First-principles data

gaseous CHFCl, name: chlorofluoromethyl radical by B2GP-PLYP-D3(BJ)//ωB97X-D3(BJ) => adiabatic ionization energy 8.41 eV, adiabatic electron affinity 1.04 eV